{"compound": "SrMgHfZrO6", "space_group": "Pmm2", "method": "SevenNet-0+D3(BJ) (machine-learned potential)", "formation energy per atom [eV per atom]": -3.14}
{"compound": "Zr2TiPtSi4", "space_group": "Pm", "system": "+1% biaxial strain in the (100) plane", "method": "SCAN", "DOS within ~0.2 eV of EF [states/eV per atom]": 0.439}
{"compound": "NaAgSe", "space_group": "P4/nmm", "method": "PET-OMat-S (machine-learned potential)", "formation energy per atom [eV per atom]": -0.62}
{"compound": "NbMoS₄", "system": "2D sheet, -0.75% in-plane uniaxial strain perpendicular to the shortest lattice vector", "method": "r²SCAN", "work function φ [eV]": 6.16}
{"compound": "Mg₄CePtAg₂", "space_group": "R-3m", "method": "PBEsol", "atomic volume [Å³/atom]": 20.4}
{"compound": "Na₂SeO", "space_group": "P-6m2", "system": "at 2.5 GPa", "method": "PBE+D3", "calculated minimum direct band gap [eV]": 0.314}
{"compound": "CuAu-type LiBi", "system": "at 4 GPa", "method": "CHGNet 0.3.0 (machine-learned potential)", "remark": "doubtful: it relaxed to a cell whose proportions differ from the given one's by over 8%", "atomic volume [Å³/atom]": 21.3}
{"compound": "NaAgBr2", "space_group": "P4/mmm", "method": "r²SCAN", "hole eff. mass (directional harmonic avg.) [m₀]": 0.601}
{"compound": "LiCu₃O₂", "space_group": "R-3m", "method": "PBEsol", "calculated energy band gap [eV]": 1.23}
{"compound": "MgTi₄O₈", "space_group": "R-3m", "system": "(0001) in-plane biaxial strain of +0.8%", "method": "GFN1-xTB (tight binding)", "DOS within ~0.4 eV of EF [states/eV per atom]": 0.720}
{"compound": "Zr₄Cr₃N₇", "space_group": "C2/m", "system": "-2% uniaxial strain parallel to [100]", "method": "MACE-MPA-0 (machine-learned potential)", "E_strain [meV atom⁻¹]": 4.384, "uniaxial stress σ (positive in tension) [GPa]": -6.612}
{"compound": "zinc-blende AlP", "space_group": "F-43m", "observed": "zone-centre TO phonon = 54.5 meV (zincblende)", "method": "SevenNet-0 (machine-learned potential)", "remark": "without LO-TO splitting", "top zone-centre optical mode [cm-1]": 381}